Task: estimate the r2SCAN molecular dynamics result for a PKA on the O sublattice of hafnium oxide HfO2 (P2₁/c baddeleyite, a < b < c, β = 99°, CN = 4 (Hf), 192-atom box at 0 K) (remark: this method missed its lab check in oxides; may be off, as a trajectory didn't conserve energy well).
Answer: lowest threshold displacement energy (for any lasting damage, of 12 directions tried) 13.7 eV and lowest threshold displacement energy (for a Frenkel pair, not necessarily of the struck atom, of 12 directions tried) 13.7 eV